Computed values

Al3NiRhPt (space group P4mm, tetragonal) / HSE06 / elastic stiffness constant C33: 252.9 GPa / elastic stiffness constant C44: 105.8 GPa / Poisson's ratio from the Hill-averaged bulk and shear moduli: 0.315 / longitudinal acoustic velocity (polycrystalline average): 5.744 km/s / vt (polycrystal): 2.986 km/s / θD^el: 422.0 K
AlY3Mg2 (space group P-3m1, trigonal) / PBEsol / elastic stiffness constant C33: 121.9 GPa / elastic stiffness constant C44: 27.57 GPa / Poisson's ratio from the Hill-averaged bulk and shear moduli: 0.245 / longitudinal acoustic velocity (polycrystalline average): 4.993 km/s / vt (polycrystal): 2.902 km/s / θD^el: 327.9 K
Sn2Pd9Hf (space group P4/mmm, tetragonal) / HSE06 / elastic stiffness constant C33: 243.6 GPa / elastic stiffness constant C44: 84.68 GPa / Poisson's ratio from the Hill-averaged bulk and shear moduli: 0.314 / longitudinal acoustic velocity (polycrystalline average): 4.724 km/s / vt (polycrystal): 2.462 km/s / θD^el: 326.1 K
La2Mg2Sb2P (space group I4/mmm, tetragonal) / r2SCAN / elastic stiffness constant C33: 114.8 GPa / elastic stiffness constant C44: 25.93 GPa / Poisson's ratio from the Hill-averaged bulk and shear moduli: 0.233 / longitudinal acoustic velocity (polycrystalline average): 4.546 km/s / vt (polycrystal): 2.681 km/s / θD^el: 291.3 K
SnIn2Pt4Ca (space group R-3m, rhombohedral) / PBEsol / elastic stiffness constant C33: 143.4 GPa / elastic stiffness constant C44: 6.09 GPa / Poisson's ratio from the Hill-averaged bulk and shear moduli: 0.453 / longitudinal acoustic velocity (polycrystalline average): 3.257 km/s / vt (polycrystal): 0.953 km/s / θD^el: 122.8 K
CsBiSe2 (space group R-3m, rhombohedral), using the SmCsSe2 cell parameters / r2SCAN / elastic stiffness constant C33: 59.40 GPa / elastic stiffness constant C44: 22.42 GPa / Poisson's ratio from the Hill-averaged bulk and shear moduli: 0.261 / longitudinal acoustic velocity (polycrystalline average): 3.132 km/s / vt (polycrystal): 1.782 km/s / θD^el: 180.9 K
Al5Co2Ti (space group I4/mmm, tetragonal) / PBEsol / elastic stiffness constant C33: 212.2 GPa / elastic stiffness constant C44: 106.7 GPa / Poisson's ratio from the Hill-averaged bulk and shear moduli: 0.215 / longitudinal acoustic velocity (polycrystalline average): 7.551 km/s / vt (polycrystal): 4.550 km/s / θD^el: 629.5 K
MoO2 (space group R3m) / rev-vdW-DF2 / elastic stiffness constant C33: 53.85 GPa / elastic stiffness constant C44: 11.08 GPa / Poisson's ratio from the Hill-averaged bulk and shear moduli: 0.269
ZnAs2Te (space group R3m, rhombohedral) / BEEF-vdW / elastic stiffness constant C33: 58.40 GPa / elastic stiffness constant C44: 19.76 GPa / Poisson's ratio from the Hill-averaged bulk and shear moduli: 0.268
Fe4CrV5 (space group P4/mmm, tetragonal) / rVV10 (remark: doubtful) / elastic stiffness constant C33: 308.1 GPa / elastic stiffness constant C44: 76.02 GPa / magnetocrystalline anisotropy energy (MAE, easy axis positive): 0.000 meV per atom / magneto-crystalline anisotropy energy (MAE) per volume (positive values favour an easy axis): -0.005 MJ/m³ / element-resolved orbital moment for the most magnetic element: 0.016 μ_B / Poisson's ratio from the Hill-averaged bulk and shear moduli: 0.341
NbTiAs (space group P4/nmm, tetragonal) / PBEsol / elastic stiffness constant C33: 287.2 GPa / elastic stiffness constant C44: 66.51 GPa / Poisson's ratio from the Hill-averaged bulk and shear moduli: 0.292 / longitudinal acoustic velocity (polycrystalline average): 5.994 km/s / vt (polycrystal): 3.249 km/s / θD^el: 428.1 K
V5RuGe2 (space group P-4m2) / PBEsol / elastic stiffness constant C33: 442.1 GPa / elastic stiffness constant C44: 109.9 GPa / Poisson's ratio from the Hill-averaged bulk and shear moduli: 0.265 / longitudinal acoustic velocity (polycrystalline average): 6.924 km/s / vt (polycrystal): 3.915 km/s / θD^el: 552.0 K
Sn4CuPd2 (space group R-3m, rhombohedral) / HSE06 / elastic stiffness constant C33: 143.2 GPa / elastic stiffness constant C44: 42.76 GPa / Poisson's ratio from the Hill-averaged bulk and shear moduli: 0.328 / longitudinal acoustic velocity (polycrystalline average): 3.964 km/s / vt (polycrystal): 2.005 km/s / θD^el: 243.3 K
carbon disulfide (space group P42/mnm, tetragonal) / rVV10 / elastic stiffness constant C33: 11.23 GPa / elastic stiffness constant C44: 3.30 GPa
InMgCu2Ag2Sc2 (space group P-4m2, tetragonal) / r2SCAN / elastic stiffness constant C33: 115.2 GPa / elastic stiffness constant C44: 58.65 GPa / Poisson's ratio from the Hill-averaged bulk and shear moduli: 0.321 / longitudinal acoustic velocity (polycrystalline average): 4.583 km/s / vt (polycrystal): 2.354 km/s / θD^el: 301.8 K
LaCuP (space group P63/mmc), on the lattice of LaPdP / PBEsol / elastic stiffness constant C33: 107.7 GPa / elastic stiffness constant C44: 56.38 GPa / Poisson's ratio from the Hill-averaged bulk and shear moduli: 0.247 / longitudinal acoustic velocity (polycrystalline average): 4.761 km/s / vt (polycrystal): 2.758 km/s / θD^el: 333.5 K